| Compound | System | Functional | Remark | Result |
|---|---|---|---|---|
| a bilayer of WSiGeN4 (N-Si-N-W-N-Ge-N from the bottom) in AbBcBbA CbBaBbC stacking | sites lettered from the bottom, anions in capitals | rev-vdW-DF2 | not checked against measurements | energy above the AbBcBbA BaAcAaB stacking 39.92 meV per unit cell; interlayer spacing d (between the facing atomic planes) 3.074 Å; potential step ΔV (upper minus lower vacuum) -985.3 mV; rigid-layer shear (C) mode frequency 7.8 cm⁻¹; layer-breathing mode (LBM) frequency for rigid layers 23.1 cm⁻¹ |
| bilayer of MoSiGeN4 (N-Ge-N-Mo-N-Si-N from the bottom) on MoSiGeN4 (N-Si-N-Mo-N-Ge-N from the bottom) in AbBcBbA CbBaBbC stacking | atomic planes listed from the bottom, A/B/C for anions and a/b/c for cations | rev-vdW-DF2 | not checked against measurements | energy above the AbBcBbA BaAcAaB stacking 30.24 meV per unit cell; interlayer spacing d (between the facing atomic planes) 2.986 Å; rigid-layer shear (C) mode frequency 10.4 cm⁻¹; layer-breathing mode (LBM) frequency for rigid layers 27.0 cm⁻¹ |